First-principles data

* Ba2InGaBi2 (space group Pm): DFT-r2SCAN energy of mixing from BaGaBi and BaInBi in the P3m1 structure 5.589 meV/atom